Calculated properties

Q: What does r2SCAN give for Ar at the Σ11 (332)[1-10] symmetric tilt grain boundary in bcc Mo (substituting on the most compressed Mo site, one solute atom per 0.93 nm²) (remark: this method missed its lab check)?
A: The segregation energy ΔE_seg from a bulk Mo substitutional site (negative if bound) is -0.60 eV.